Task: estimate the HSE06 hybrid DFT result for rhombohedral H1 Na1 Se1 (space group R3m).
Answer: calculated band gap E<sub>g</sub> 3.60 eV

Q: What does r2SCAN meta-GGA give for trigonal Bi2 Sb1 (space group P-3m1)?
A: The mean atomic volume is 32.8 A^3/atom.